Calculated properties

| crystal | symmetry | system | method | remark | result |
|---|---|---|---|---|---|
| rhombohedral Cr2TiHf2N5 | R-3m | - | r²SCAN+rVV10 | - | density of states within about 0.4 eV of the Fermi level 0.277 states/eV per atom; spin polarisation near the Fermi level -3.51 %; largest spin moment on one atom 2.494 μB |
| orthorhombic Ta2W3C5 | Amm2 | neutral tungsten vacancy (VW) (site 2 of 2), cell size N_atoms = 30 | r2SCAN meta-GGA | - | density of states within about 0.4 eV of the Fermi level 0.411 states/eV per atom |
| monoclinic Cu2ZrTe3 | C2/m | phosphorus-for-tellurium substitution (PTe) (next to 2 Cu and 2 Zr), 1/12 substitution | DFT (PBEsol) | doubtful: it relaxed to a cell whose proportions differ from the given one's by over 8% | density of states within about 0.4 eV of the Fermi level 0.257 states/eV per atom |
| RhIn2 | I4/mcm | - | HSE06 hybrid DFT | - | density of states within about 0.4 eV of the Fermi level 0.378 states/eV per atom |
| tetragonal Sr2Zn3Ga4Si | P-4m2 | neutral gallium vacancy (VGa) (site 1 of 3), cell size N_atoms = 30 | BEEF-vdW | - | density of states within about 0.4 eV of the Fermi level 0.359 states/eV per atom |
| trigonal TaSi2 | P3212 | - | rev-vdW-DF2 | - | density of states within about 0.4 eV of the Fermi level 0.296 states/eV per atom |
| Hf3W3C4Si2 | P3m1 | Nb substituting for Hf (site 2 of 3), 16.7% Nb | r2SCAN meta-GGA | - | density of states within about 0.4 eV of the Fermi level 0.395 states/eV per atom |
| orthorhombic La2CuO4 | - | strontium-for-lanthanum substitution (SrLa), 1/8 substitution | r²SCAN+SOC | doubtful: a missing or small moment may come from starting with too little spin, or none | density of states within about 0.4 eV of the Fermi level 0.151 states/eV per atom |
| TiHf2NbC4 | P2/m | neutral H interstitial, 32-atom cell | r2SCAN meta-GGA | - | density of states within about 0.4 eV of the Fermi level 0.241 states/eV per atom |
| Cd7SnS2Se6 | P1 | neutral S vacancy (next to 4 Cd and 2 Sn), 32-atom cell | DFT (PBEsol) | - | density of states within about 0.4 eV of the Fermi level 0.143 states/eV per atom |
| half-Heusler MgPdSb | F-43m | Sn substituting for Sb, 12.5% Sn | MS-PBEl | - | density of states within about 0.4 eV of the Fermi level 0.369 states/eV per atom |
| trigonal ScHf3N2 | P-3m1 | neutral interstitial oxygen atom (O_{i}), cell size N_atoms = 36 | vdW-DF2 | - | density of states within about 0.4 eV of the Fermi level 0.651 states/eV per atom |
| trigonal La5ZrZn6Sn6 | P3 | dopants far apart | r2SCAN meta-GGA | - | density of states within about 0.4 eV of the Fermi level 0.342 states/eV per atom; interaction energy of the pair (negative for attraction) -0.649 eV |
| Ti4Co3Pt | C2/m | - | r2SCAN meta-GGA | doubtful | density of states within about 0.4 eV of the Fermi level 0.805 states/eV per atom; spin polarisation near the Fermi level 43.92 %; largest spin moment on one atom 1.582 μB |
| hexagonal Au7Al3 | P63mc | - | SCAN+rVV10 | - | density of states within about 0.4 eV of the Fermi level 0.271 states/eV per atom |
| monoclinic SrCa2YPt | P2/m | barium-for-strontium substitution (BaSr), 1/6 substitution | DFT (PBEsol) | - | density of states within about 0.4 eV of the Fermi level 0.791 states/eV per atom |
| monoclinic Y3Cu2Ga7 | C2/m | neutral copper vacancy (VCu), cell size N_atoms = 36 | DFT (PBEsol) | doubtful: it relaxed to a cell whose proportions differ from the given one's by over 8% | density of states within about 0.4 eV of the Fermi level 0.368 states/eV per atom |
| rhombohedral SrTa3O6 | R3m | - | rMS-RPBEl | - | density of states within about 0.4 eV of the Fermi level 0.402 states/eV per atom |
| tetragonal TaRuRh2 | P4/mmm | platinum-for-ruthenium substitution (PtRu), 1/8 substitution | HSEsol | - | density of states within about 0.4 eV of the Fermi level 0.446 states/eV per atom |
| Zr5CuSb3 | P63/mcm | Fe substituting for Cu, 1 in 4 | r2SCAN meta-GGA | - | density of states within about 0.4 eV of the Fermi level 0.580 states/eV per atom |
| A15 V3Sn | - | rhodium-for-tin substitution (Rh_{Sn}), 1/8 substitution | HSE06 hybrid DFT | - | density of states within about 0.4 eV of the Fermi level 0.822 states/eV per atom |
| In3Ga2Te5 | C2/m | Sb substituting for In (site 1 of 2), 16.7% Sb | r2SCAN meta-GGA | - | density of states within about 0.4 eV of the Fermi level 0.392 states/eV per atom |
| orthorhombic AgMnTiS4 | Imma | - | HSE12 | doubtful: it relaxed to a cell whose proportions differ from the given one's by over 8% | density of states within about 0.4 eV of the Fermi level 0.033 states/eV per atom; largest spin moment on one atom 4.071 μB |
| monoclinic Zr6FeZn | C2/m | neutral zinc vacancy (VZn), cell size N_atoms = 32 | HISS | - | density of states within about 0.4 eV of the Fermi level 0.718 states/eV per atom; spin polarisation near the Fermi level 1.47 %; net spin moment of the cell 9.529 μB; largest spin moment on one atom 2.885 μB |
| Y3NbRu4 | P4/mmm | - | r2SCAN meta-GGA | - | density of states within about 0.4 eV of the Fermi level 0.477 states/eV per atom |
| tetragonal Co2IrPdSi2 | P-4m2 | - | HSE06 hybrid DFT | - | density of states within about 0.4 eV of the Fermi level 0.391 states/eV per atom |
| monoclinic YPd6Cu6 | C2/m | - | r2SCAN meta-GGA | - | density of states within about 0.4 eV of the Fermi level 0.307 states/eV per atom |
| cubic Zr4Co7Ge6 | Im-3m | neutral cobalt vacancy (VCo) (6-fold site), cell size N_atoms = 34 | DFT-LDA | - | density of states within about 0.4 eV of the Fermi level 0.554 states/eV per atom |
| trigonal ScHf3Zn8 | P3m1 | - | r²SCAN+SOC | - | density of states within about 0.4 eV of the Fermi level 0.800 states/eV per atom |
| orthorhombic AuAgCu2 | Pmmm | neutral copper-on-silver antisite defect (CuAg), cell size N_atoms = 32 | DFT (PBEsol) | - | density of states within about 0.4 eV of the Fermi level 0.279 states/eV per atom |
| monoclinic YRuCu | C2/m | calcium-for-yttrium substitution (CaY), 1/12 substitution | BEEF-vdW | - | density of states within about 0.4 eV of the Fermi level 0.663 states/eV per atom |
| monoclinic Hf2Zr2C2SO | P2/m | - | vdW-DF2 | - | density of states within about 0.4 eV of the Fermi level 0.288 states/eV per atom |